First-principles data

InGaZnO₄ [P2/m, No. 10], O self-interstitial (Oᵢ), cation-ordered structure, total magnetic moment 0 μB for q = +2 and 1 μB for q = +1; r²SCAN (remark: one charge would lose its carrier to a band; one vibration describes it poorly; from an extrapolated curve; such values missed their lab check); mean number of phonons emitted (Huang–Rhys factor) on relaxing in charge state +2 from the charge +1 geometry: 10; mean number of phonons emitted (Huang–Rhys factor) on relaxing in charge state +1 from the charge +2 geometry: 120
α-quartz SiO₂, O-site vacancy neighboring substitutional Sn on the Si site (VO–SnSi), N↑ − N↓ equivalent to 1 μB at q = +1 and 0 μB at q = 0; HSE (remark: one charge is never the lowest (negative U); one vibration describes it poorly; such values missed their lab check); mean number of phonons emitted (Huang–Rhys factor) on relaxing in charge state +1 from the charge 0 geometry: 33; effective phonon frequency ħΩ for charge state +1 in the +1/0 configuration coordinate diagram: 54 meV; mean number of phonons emitted (Huang–Rhys factor) on relaxing in charge state 0 from the charge +1 geometry: 56; effective phonon frequency ħΩ for charge state 0 in the +1/0 configuration coordinate diagram: 40 meV; PL band width W(0 K) for electron capture by the +1 state: 0.48 eV
monoclinic HfO₂, H in an interstitial position neighboring substitutional C on the O site (Hᵢ–C_O), O site surrounded by 3 Hf atoms averaging 2.08 Å away, m_tot(q = +1) = 0 μB, m_tot(q = 0) = 1 μB; HSE (remark: it has rearranged away from the named sites; a lower electronic state was found; one charge is never the lowest (negative U); one vibration describes it poorly; from an extrapolated curve; such values missed their lab check); mean number of phonons emitted (Huang–Rhys factor) on relaxing in charge state 0 from the charge +1 geometry: 66
β-Si₃N₄, substitutional Rh on the Si site (RhSi), total spin moment of 1 μB in the -2 charge state and 0 μB in the -3 charge state, with a metastable structure in the -2 charge state; HISS (remark: one charge is never the lowest (negative U); the spin is unsure; a lower electronic state was found; one vibration describes it poorly; such values missed their lab check); mean number of phonons emitted (Huang–Rhys factor) on relaxing in charge state -2 from the charge -3 geometry: 55; effective phonon frequency ħΩ for charge state -2 in the -2/-3 configuration coordinate diagram: 34 meV; mean number of phonons emitted (Huang–Rhys factor) on relaxing in charge state -3 from the charge -2 geometry: 25; effective phonon frequency ħΩ for charge state -3 in the -2/-3 configuration coordinate diagram: 40 meV
wurtzite GaN [P6₃mc, No. 186], Ti in an interstitial position (Tiᵢ), N↑ − N↓ equivalent to 1 μB at q = +3 and 2 μB at q = +2; r²SCAN (remark: one vibration describes it poorly; such values missed their lab check); mean number of phonons emitted (Huang–Rhys factor) on relaxing in charge state +3 from the charge +2 geometry: 34; effective phonon frequency ħΩ for charge state +3 in the +3/+2 configuration coordinate diagram: 18 meV; effective phonon frequency ħΩ for charge state +2 in the +3/+2 configuration coordinate diagram: 19 meV; PL FWHM (0 K, hole capture, initial charge +2): 0.28 eV
wurtzite AlN, substitutional Si on the N site (SiN), N↑ − N↓ equivalent to 2 μB at q = +3 and 3 μB at q = +2; HISS (remark: one charge is never the lowest (negative U); the spin is unsure; a lower electronic state was found; one vibration describes it poorly; such values missed their lab check); mean number of phonons emitted (Huang–Rhys factor) on relaxing in charge state +3 from the charge +2 geometry: 30; effective phonon frequency ħΩ for charge state +3 in the +3/+2 configuration coordinate diagram: 57 meV; mean number of phonons emitted (Huang–Rhys factor) on relaxing in charge state +2 from the charge +3 geometry: 42; effective phonon frequency ħΩ for charge state +2 in the +3/+2 configuration coordinate diagram: 56 meV; PL band width W(0 K) for electron capture by the +3 state: 0.44 eV
hafnon (HfSiO₄), H in an interstitial position (Hᵢ), N↑ − N↓ equivalent to 0 μB at q = +1 and 1 μB at q = 0; HSE (remark: one charge is never the lowest (negative U); one vibration describes it poorly; from an extrapolated curve; such values missed their lab check); mean number of phonons emitted (Huang–Rhys factor) on relaxing in charge state 0 from the charge +1 geometry: 74
diamond cubic Si [Fd-3m], Ge on Si's site next to a vacancy of Si, net spin 1 μB at charge -1 and 0 μB at charge -2, in a metastable form at charge -1; HSE (remark: one vibration describes it poorly; such values missed their lab check); mean number of phonons emitted (Huang–Rhys factor) on relaxing in charge state -1 from the charge -2 geometry: 20; effective phonon frequency ħΩ for charge state -1 in the -1/-2 configuration coordinate diagram: 14 meV; mean number of phonons emitted (Huang–Rhys factor) on relaxing in charge state -2 from the charge -1 geometry: 18; effective phonon frequency ħΩ for charge state -2 in the -1/-2 configuration coordinate diagram: 17 meV; PL FWHM (0 K, hole capture, initial charge -2): 0.05 eV
m-ZrO₂, Zr-site vacancy (VZr), N↑ − N↓ equivalent to 0 μB at q = 0 and 1 μB at q = -1; HSE (remark: a lower electronic state was found; one vibration describes it poorly; such values missed their lab check); mean number of phonons emitted (Huang–Rhys factor) on relaxing in charge state 0 from the charge -1 geometry: 33; effective phonon frequency ħΩ for charge state 0 in the 0/-1 configuration coordinate diagram: 69 meV; effective phonon frequency ħΩ for charge state -1 in the 0/-1 configuration coordinate diagram: 31 meV
zincite (ZnO), substitutional Rh on the Zn site (RhZn), N↑ − N↓ equivalent to 2 μB at q = +1 and 3 μB at q = 0; DD-r2SCAN (remark: a lower electronic state was found; one vibration describes it poorly; such values missed their lab check); mean number of phonons emitted (Huang–Rhys factor) on relaxing in charge state +1 from the charge 0 geometry: 31; effective phonon frequency ħΩ for charge state +1 in the +1/0 configuration coordinate diagram: 38 meV; mean number of phonons emitted (Huang–Rhys factor) on relaxing in charge state 0 from the charge +1 geometry: 54; effective phonon frequency ħΩ for charge state 0 in the +1/0 configuration coordinate diagram: 40 meV
ordered Hf₀.₅Zr₀.₅O₂ [Pc, No. 7], Zr-site vacancy (VZr), N↑ − N↓ equivalent to 0 μB at q = 0 and 1 μB at q = -1; DD-r2SCAN (remark: the same atoms are lower as another defect; a lower electronic state was found; one vibration describes it poorly; such values missed their lab check); mean number of phonons emitted (Huang–Rhys factor) on relaxing in charge state 0 from the charge -1 geometry: 30; effective phonon frequency ħΩ for charge state 0 in the 0/-1 configuration coordinate diagram: 83 meV; mean number of phonons emitted (Huang–Rhys factor) on relaxing in charge state -1 from the charge 0 geometry: 130; effective phonon frequency ħΩ for charge state -1 in the 0/-1 configuration coordinate diagram: 32 meV
monoclinic Ga₂O₃, substitutional C on the O site (CO), O site surrounded by 3 Ga atoms averaging 1.87 Å away, m_tot(q = 0) = 0 μB, m_tot(q = -1) = 1 μB; HSE (remark: one vibration describes it poorly; such values missed their lab check); mean number of phonons emitted (Huang–Rhys factor) on relaxing in charge state 0 from the charge -1 geometry: 23; effective phonon frequency ħΩ for charge state 0 in the 0/-1 configuration coordinate diagram: 73 meV; effective phonon frequency ħΩ for charge state -1 in the 0/-1 configuration coordinate diagram: 35 meV
4H-SiC, H in an interstitial position neighboring substitutional N on the C site (Hᵢ–N_C), at a cubic (k) C lattice site, total spin moment 0 μB in the +2 charge state and 1 μB in the +1 charge state; DD-r2SCAN (remark: a lower electronic state was found; it has rearranged away from the named sites; one charge is never the lowest (negative U); the pair isn't bound at some charges; one vibration describes it poorly; from an extrapolated curve; such values missed their lab check); mean number of phonons emitted (Huang–Rhys factor) on relaxing in charge state +1 from the charge +2 geometry: 19